We ran ωB97X-D3(BJ) on an intermediate in the insertion reaction NbF₅ + SiHCl → Nb(SiHClF)F₄ in the gas phase (singlet spin state, has both the bonds the reaction breaks and those it forms, lies off the path) and found that its d(Nb–F) for the bond broken by the reaction is 2.17 Å, its Nb-F Mayer bond order (bond broken by the reaction) is 0.31, its d(Nb–Si) for the bond formed by the reaction is 3.05 Å, its Mayer bond order of the Nb–Si bond formed in the reaction is 0.25, its d(Si–F) for the bond formed by the reaction is 1.77 Å and its Mayer bond order of the Si–F bond formed in the reaction is 0.67.